{"compound": "fluorite-type LaH2", "space_group": "Fm-3m", "method": "PW91", "electronic DOS in a window of about ±0.2 eV centered on the Fermi energy [states/eV per atom]": 0.321, "mean magnitude of the group velocity on the Fermi surface [10⁵ m/s]": 5.039}
{"compound": "rhombohedral GaAlN2", "space_group": "R3m", "system": "(0001) in-plane biaxial strain of -0.8%", "method": "PBEsol", "elastic tensor component C13 [GPa]": 91.69, "elastic tensor component C33 [GPa]": 427.9, "elastic tensor component C44 [GPa]": 93.36, "ΔE vs. the undeformed cell [meV per atom]": 2.233, "avg. in-plane stress (+ = tension) [GPa]": -3.818, "Voigt-Reuss-Hill Poisson ratio ν_VRH": 0.271}